Crystal	System	Theory	Remark	Result
a-TiO2 slab with 4.1 surface OH per nm²	H2 adsorbed on a full inhibitor layer of bis(dimethylamino)dimethylsilane (bound by SiMe2(NMe2)2 + H* → SiC4H12N* + C2H7N; 2.0 per nm²), cell footprint 1.46 nm²	r²SCAN+rVV10	this method missed its lab check on layers' densities and losses; one patch of a glass that a learned potential made	molecular adsorption energy, E(surface + molecule) − E(surface) − E(molecule) -0.08 eV
gas-phase reaction Ir(allyl)(chd) → Ir(allyl) + chd	chd: 1,3-cyclohexadiene	a collision-limit estimate on CCSD(T)//PBE0-D3(BJ)	not checked against measurements	log10 of the upper limit to the high-pressure-limit rate constant (s⁻¹) at 200 °C -15.0; log10 of the upper limit to the high-pressure-limit rate constant (s⁻¹) at 300 °C -9.0; log10 of the upper limit to the high-pressure-limit rate constant (s⁻¹) at 400 °C -4.8
interstitial Na in Si-rich a-SiN:H (13 at.% H)	total charge 0, sample mean over the set of cells	DD-PBE0 on r²SCAN geometries	not checked against measurements; the glass is a bond-switching model; charge or spin leaves the guest in some cells; a lower path may be missing	migration barrier over 10 Å from the lowest-energy site 2.37 eV
low-density amorphous InGaZnO4 (5.24 g/cm³)	Zn atom (bonded to 4 O; 3.83 Å from the defect) at an O vacancy holding one H (charge -1; as H on metal; the missing O was bonded to 1 Ga and 2 Zn; nearest metals Zn at 1.6 Å, Ga at 1.7 Å, Zn at 2.1 Å, Zn at 2.8 Å and Zn at 3.7 Å)	HSE06 on r²SCAN geometries	such values missed their lab check; a learned potential made the glass; it may ionize in a larger cell; metals trap two of the electrons, and in HSE06 such forms are almost never as stable as charge +1	⁶⁷Zn NQCC (C_Q) 22.0 MHz
alpha-cristobalite SiO2 (101) surface, single silanol coverage 4.9 /nm²	reaction O-Zr(NMe2)3* → O-Zr(NMe2)(NMeCH2)* + HNMe2 (hydrogen transfer between ligands; following O-H* + Zr(NMe2)4 → O-Zr(NMe2)3* + HNMe2; the grafted Zr is bonded to one O and one OH of the surface), cell cross-section 1.63 nm² parallel to the surface	RPBE//r²SCAN+rVV10	not checked against measurements; a lower path may exist	activation barrier 1.42 eV
the transition state of the gas-phase reaction Hf(CH3)2Cp2 + HOSiH2OSiH2OH → Hf(OSiH2OSiH2OH)(CH3)Cp2 + CH4	singlet path; second reactant: a molecular model of a pair of neighbouring silanols; surface modeled: silica	ωB97X-D3(BJ)	-	H···C separation in the nascent bond 1.55 angstrom; Mayer bond order between the bond-forming H and C atoms 0.29
bare RuAl (110) substrate	Cl atom (bonded to Si, and to Ru of the surface; one of 4 alike) of intact adsorbed Si2Cl6, adsorbate coverage of 1.00 per nm²	PBEsol ΔSCF on r²SCAN+rVV10 geometries	its lab check passed, but had no case like this; at best metastable, as a reacted form is lower	Cl 2p3/2 XPS peak position on a Fermi-referenced binding-energy scale calibrated with one measured line 200.48 eV
In-Ga-Zn oxide (amorphous, 1:3:6 metal atomic ratio)	Zn atom (bonded to 4 O; 3.79 Å from the defect) at an O vacancy holding one H (charge +1; as H on metal; the missing O was bonded to 1 In, 2 Ga and 1 Zn; nearest metals Ga at 1.8 Å, Zn at 1.9 Å, In at 2.6 Å, Ga at 2.9 Å and Ga at 3.3 Å)	r2SCAN	such values missed their lab check; a learned potential made the glass; includes a lasting rearrangement of the glass	⁶⁷Zn NQCC (C_Q) 19.3 MHz; EFG asymmetry parameter η 0.32